{"compound": "orthorhombic Ta-Pt compound TaPt2", "space_group": "No. 63", "method": "DFT-r2SCAN", "ΔHf [eV per atom]": -0.82}
{"compound": "ilmenite-type lithium metaarsenate", "method": "DFT-r2SCAN", "bulk modulus B [GPa]": 105}
{"compound": "Zr3TiFe8", "space_group": "R3m", "system": "(11-20) surface", "method": "DFT-r2SCAN", "surface energy per unit area [J/m^2]": 2.50}
{"compound": "cubic La-Ni-Zn compound La12Ni6Zn(111) surface", "space_group": "No. 204", "system": "treated as non-magnetic", "method": "DFT-r2SCAN", "surface energy per unit area [J/m^2]": 0.85}